Computed values

Calculations on ZnB2Se4 (space group I-4, no. 82) with DFT-PBEsol yield a ΔHf of -0.26 eV atom⁻¹.
Calculations on Li4Al2Ti5Nb4O25 (space group P1, no. 1) with HSEsol yield a ΔHf of -2.92 eV atom⁻¹.
When Mo2N (phase not stated) is measured, the formation enthalpy is -19.5 kcal/mol (298 K). With DFT-r2SCAN, we obtain for Mo2N (space group Cmcm, no. 63) a ΔHf of -0.35 eV atom⁻¹.
With r2SCAN+rVV10, we obtain for Cu2ZnGeTe4 (space group Pc) a ΔHf of -0.20 eV atom⁻¹.
With DFT-r2SCAN, we obtain for Ag2AuIrS4 (space group Pbam) a ΔHf of -0.27 eV atom⁻¹.
With r2SCAN+rVV10, we obtain for Li2Cd3Te4 (space group P-43m, no. 215) a ΔHf of -0.72 eV atom⁻¹.
Calculations on HfTaMo2C4 (space group R-3m, no. 166) with DFT-r2SCAN yield a ΔHf of -0.40 eV atom⁻¹.
With r2SCAN+rVV10, we obtain for CaMg2Se3 (space group P-3m1, no. 164) a ΔHf of -1.74 eV atom⁻¹.
With DFT-PBEsol, we obtain for TiVB2 (space group Pmma, no. 51) a ΔHf of -0.88 eV atom⁻¹.
With r2SCAN+rVV10, we obtain for PbSn3Se4 (space group P2_1/m, no. 11) a ΔHf of -0.51 eV atom⁻¹.
Calculations on Ba2CaLa2Ce3O12 (space group Amm2, no. 38) with DFT-r2SCAN yield a ΔHf of -3.47 eV atom⁻¹.
With r2SCAN+rVV10, we obtain for TlHg3Cd3GeAs3S12 (space group R3, no. 146) a ΔHf of -0.36 eV atom⁻¹.
In the lab, LaS2 (phase not stated) shows a formation enthalpy of -148.3 kcal/mol (298 K). With r2SCAN+rVV10, we obtain for α-LaS2 (space group P21/c) a ΔHf of -2.18 eV atom⁻¹.
With r2SCAN+rVV10, we obtain for BaB2N2F2 (space group P-3, no. 147) a ΔHf of -2.58 eV atom⁻¹.
With r2SCAN+rVV10, we obtain for Mg2HfN2 (space group P-3m1, no. 164) a ΔHf of -1.28 eV atom⁻¹.
Calculations on Be3GeSiON4 (space group Imm2, no. 44) with DFT-HSE06 yield a ΔHf of -1.34 eV atom⁻¹.
Calculations on BeAl2Ta2O9 (space group Cc, no. 9) with DFT-r2SCAN yield a ΔHf of -3.11 eV atom⁻¹.
Calculations on Ba4PbBi2SnO12 (space group R-3) with DFT-r2SCAN yield a ΔHf of -2.08 eV atom⁻¹.
Calculations on Sn2SbS2I3 (space group Cmc2_1, no. 36) with HSE06+D3 yield a ΔHf of -0.42 eV atom⁻¹.
With DFT-r2SCAN, we obtain for BeSiSb2 (space group Pna2_1, no. 33) a ΔHf of 0.04 eV atom⁻¹.
Experiment gives Sn (grey, Fd-3m) a formation enthalpy of -2.09 kJ/mol (298 K, relative to white Sn). Calculations on Sn (space group I-43m) (no spin) with r2SCAN+rVV10 yield a ΔHf of 0.10 eV atom⁻¹.
Calculations on MoPt2 (space group Immm, no. 71) with DFT-r2SCAN yield a ΔHf of -0.39 eV atom⁻¹.
Calculations on ScMnCo4Al2 (space group R-3m, no. 166) with DFT-r2SCAN yield a ΔHf of -0.37 eV atom⁻¹.
With DFT-HSE06, we obtain for Ti2Sn3O10 (space group Cmm2, no. 35) a ΔHf of -2.26 eV atom⁻¹.
With r2SCANh, we obtain for Au4SiO8 (space group I4_1/a, no. 88) a ΔHf of -0.59 eV atom⁻¹.
Calculations on Li4Pd (space group C2/m, no. 12) with DFT-r2SCAN yield a ΔHf of -0.21 eV atom⁻¹.
Calculations on TbTeF (space group P2_13, no. 198) with DFT-r2SCAN yield a ΔHf of -2.88 eV atom⁻¹.
With DFT-r2SCAN, we obtain for ThCuSi (space group P6_3/mmc, no. 194) a ΔHf of -0.68 eV atom⁻¹.
Calculations on Tl2Ti2O7 (space group Pnma, no. 62) with DFT-r2SCAN yield a ΔHf of -2.12 eV atom⁻¹.
Calculations on Ca7Cr4O16(PO4)2 (space group P1, no. 1) with r2SCAN+U yield a ΔHf of -2.66 eV atom⁻¹.
With DFT-r2SCAN, we obtain for ZnBeTe2 (space group Pca2_1, no. 29) a ΔHf of -0.51 eV atom⁻¹.
Calculations on NaSrCaAu2 (space group P4_2/mnm, no. 136) with DFT-r2SCAN yield a ΔHf of -0.65 eV atom⁻¹.